Simulation summary

According to G₀W₀@r2SCAN, K2LiVO4 [Cmc21] has a smallest direct quasiparticle gap from G0W0 on top of r2SCAN of 7.03 eV and a G₀W₀/r²SCAN gap difference E_g(direct) − E_g(fundamental) of 0.04 eV.
At the r²SCAN level, SrCu9Al4(101) [I4/mcm] shows a surface energy γ of 1.54 J/m^2.
At the r²SCAN level, Zr2VRe3(10-14) [R-3m] shows a surface energy γ of 3.00 J/m^2.
At the r2SCAN+rVV10 level, NaMg2Al2SbTe4 [Cm] shows a formation enthalpy of -0.73 eV per atom.
At the r2SCAN+rVV10 level, pyrochlore Ca2Ru2O7 shows a net magnetic moment μ of 0.00 μB/atom.
According to r2SCAN+rVV10, Al4GeSb2Te [I-42m] has a calculated minimum direct band gap of 1.27 eV.
At the r²SCAN level, HfZr2WC4 [R-3m] shows a compression modulus of 270 GPa.
According to r²SCAN, LiNbO3-type ZnTiO3(01-15) has a surface energy γ of 1.22 J/m^2.
According to the study of a defect in HSE06 (with r2SCAN+rVV10's lattice and size correction), an Al(Si) center in Zn5Sn2Si3N10 [I-4] has an E_A − E_VBM of the defect (HSE06) of 0.29 eV and a min(E_T − E_V, E_C − E_T) for the deepest defect level in HSE06 of 0.29 eV.
At the r2SCAN+rVV10 level, Pt4Br7F9(010) [P2] (remark: from the mean of two unlike faces) shows an EA (semi-local DFT) of 6.68 eV and an E_vac − E_VBM (semilocal DFT) of 7.91 eV.
At the r2SCAN+rVV10 level, Li3GeTeSe2 [P2_1/c] shows a formation enthalpy of -0.92 eV per atom.
According to r2SCAN+rVV10, In6Al6SbAs11 [P222_1] has a compression modulus of 67 GPa.